{"compound": "O-decorated Σ19(331) Cu grain boundary (boundary model 2, interstitial site 1)", "method": "LDA (VASP, on a learned potential's structure, mesh ang: 32)", "E_seg per defect [eV]": -1.01, "γ_GB [J/m2]": 0.67}
{"compound": "O adsorbed on the Hf/Nb/Hf(0001) sandwich structure", "method": "the mean of r²SCAN and BEEF-vdW", "O adsorption energy at 1/4 ML coverage [eV]": -6.44, "adsorption energy of oxygen on increasing the coverage from 1/4 to 1/2 ML [eV]": -6.08, "adsorption energy E_ads of the O added between 1/2 and 1 ML [eV]": -5.47, "ω_⊥ of adsorbed O at θ = 1/4 ML [cm-1]": 452, "swap energy of the two topmost layers of the oxygen-covered surface [eV/atom]": 0.56}
{"compound": "As substituting for Si in plane 4 (site 2, 4 Si neighbors) at the a-Co0.50Si0.50/Si interface, sample 2", "method": "r2SCAN meta-GGA", "extra volume due to the impurity atom [Å³]": 2.50, "E_res after dopant removal [eV]": 0.00022, "residual volume change after dopant removal (absolute value) [Å³]": 0.21}
{"compound": "formation of HOH2Si–Al(OH)–SH from Al(OH) and HOH2Si–SH by insertion", "method": "MP2 (PySCF, basis: jun-cc-pV(Q+d)Z)", "prereactive complex binding energy [kJ/mol]": 28.98}
{"compound": "phosphorus dopant replacing germanium at site 2 of atomic plane 3 (coordinated by 3 Ge and 1 Si) at the interface between Si0.5Ge0.5 and amorphous Ni0.50(Si,Ge)0.50, sample 3", "method": "HSE06 + spin-orbit coupling", "segregation energy ΔE_seg vs. bulk [eV]": -1.00, "electron SBH shift [eV]": -0.451}
{"compound": "O on Pt(111) under +3% strain", "method": "the mean of r²SCAN and BEEF-vdW", "O adsorption energy at 1/4 ML coverage [eV]": -1.35, "adsorption energy of oxygen on increasing the coverage from 1/4 to 1/2 ML [eV]": -0.91, "adsorption energy E_ads of the O added between 1/2 and 1 ML [eV]": 0.1, "work function change at 1/4 ML [eV]": 0.17, "ω_⊥ of adsorbed O at θ = 1/4 ML [cm-1]": 407, "swap energy of the two topmost layers of the oxygen-covered surface [eV/atom]": 0.00}
{"compound": "Se substituting for Si in plane 1 (site 1, 4 Si neighbors) at the a-Ti0.50Si0.50/Si interface, sample 20", "method": "r2SCAN meta-GGA", "extra volume due to the impurity atom [Å³]": 1.81, "E_res after dopant removal [eV]": 0.00035, "residual volume change after dopant removal (absolute value) [Å³]": 0.10}
{"compound": "a Σ9(114) grain boundary in Mo with S in hole 1 and S for its tight atom", "method": "r2SCAN meta-GGA", "grain boundary expansion [Å]": 1.68, "specific grain boundary resistance [fΩ m²]": 1.440}
{"compound": "O adsorbed on monolayer Pd on Au(111) after exposure to 30 L of O2 at 200 K", "method": "the mean of r²SCAN and BEEF-vdW", "differential E_ads(O) at final coverage [eV]": -1.25, "mean ΔE_ads per adsorbed O atom [eV]": -1.29}
{"compound": "phosphorus dopant replacing silicon at site 1 of plane 1, next to 2 Ti, 1 Ge and 3 Si atoms, at the interface between Si0.5Ge0.5 and amorphous Ti0.50(Si,Ge)0.50 (sample 4)", "method": "HSE06 + spin-orbit coupling", "segregation energy ΔE_seg vs. bulk [eV]": -0.98, "electron SBH shift [eV]": -0.046}
{"compound": "oxygen on a monolayer of Pd on Ru(0001), after 3 L of O2 at 350 K", "method": "kinetic Monte Carlo on the mean of r²SCAN and BEEF-vdW", "O adatom coverage [ML]": 0.00}
{"compound": "CH2O release from F3Si-OCH2F", "method": "CCSD(T) at the basis limit", "barrier height [eV]": 1.365, "reaction energy [eV]": -0.007}